Within r²SCAN, the (103) tetragonal Hf4Ga2N surface in No. 123 is found to have a surface energy of 1.63 J/m².
Within DFT-LDA, the (131) surface of TmNi2RuBe2 in Cmmm (no spin) is found to have a surface energy of 2.47 J/m².
The (113) surface of TaNb6W3 in P21/m was studied in r²SCAN, where its surface energy equals 2.61 J/m².
Within r²SCAN, the (321) tetragonal Hf3P surface in No. 82 is found to have a surface energy of 2.07 J/m².